Simulation summary

Calculations on Ga4SbAs3 [Pmc21] with r2SCAN+rVV10 yield a calculated band gap of 0.70 eV. Experimentally, GaAs0.75Sb0.25 (alloy, F-43m) has a band gap of 1.08 eV (film, 300 K, photoemission).
Calculations on LaB3O6 [C2/c] with r2SCAN yield a calculated least direct gap of 5.46 eV.
With r2SCAN, we obtain for Li2Sr2Ta3O10 [I4/mmm] a density of 7.14 g/cm³, an energy above competing phases of 15 meV/atom, a cohesive energy of 6.55 eV/atom and a states at Fermi level of 0.20 per eV per atom.
With r2SCAN, we obtain for CuGaSe2, doped with 10^20.2 cm⁻³ Be, grown at 950 °C with anion share 1 and copper share 1 and 10^0 bar of hydrogen an acceptor level of 0.0408 eV.
With r2SCAN+rVV10, we obtain for Cr2UO9 [P-1] an energy of formation of -2.21 eV/atom.
With r2SCAN+D4, we obtain for Pt2TeSeS2 [Pmc21] an exfoliation energy of 24.2 meV/Å².
Calculations on Ca26BiS27 [I4/mmm] with r2SCAN (remark: the magnetic order is undecided) yield a largest atomic moment of 0.29 μB and a magnetisation of 0.01 T.
Calculations on the (112) CaRu2GeN surface [Cmcm] with RPBE yield a barrier to splitting adsorbed N2 in RPBE of 2.24 eV, a barrier to splitting gaseous N2 in RPBE of 1.86 eV, an energy of N2's fragments side by side in RPBE of 0.83 eV, a transition-state energy for splitting N2 in RPBE of 1.86 eV and an adsorption energy of whole N2 in RPBE of -0.38 eV.
Calculations on BeGa2I4 [P21/c] with r2SCAN+rVV10 yield a volume of 33.9 Å³/atom.
Calculations on LaCuAs2 [P4/nmm] with r2SCAN yield an energy of formation of -0.99 eV/atom.
Calculations on bismuth bromide (BiBr3) [C2/m] with r2SCAN+rVV10 yield a density of 5.28 g/cm³, an energy above competing phases of -320 meV/atom and a cohesive energy of 2.56 eV/atom. Measurements on BiBr3 (P21/c) find a density of 5720 kg/m³ (298 K) and a cohesive energy of 1.96 eV per atom (heats of formation).
Calculations on BaCdI4 [C2/c] with HSE06+D3 yield a calculated band gap of 3.70 eV.
With r2SCAN+rVV10, we obtain for the (210) NaY2Ru surface [Fm-3m] a surface energy of 0.70 J/m2.
Calculations on CeS [Fm-3m] with PBE yield a density of 6.22 g/cm³, an energy above competing phases of -271 meV/atom, a cohesive energy of 5.77 eV/atom and a states at Fermi level of 1.80 per eV per atom. Experiment gives it a density of 5.9 g/cm³ (cubic, 293 K) and a cohesive energy of 288.83 kcal/mol.
With PBE, we obtain for the (100) CaAu surface [Pnma] a work function of 2.51 eV.
With r2SCAN+rVV10, we obtain for BaAuSi [P63/mmc] a density of 7.50 g/cm³, an energy above competing phases of 51 meV/atom, a cohesive energy of 4.27 eV/atom and a states at Fermi level of 0.68 per eV per atom.